First-principles data

1. gas-phase dissociation HfPh(OMe)3 → HfPh(OMe)2 + OCH3: r²SCAN-D4//ωB97X-D3(BJ) (remark: not checked against measurements) bond dissociation energy at 0 K 5.12 eV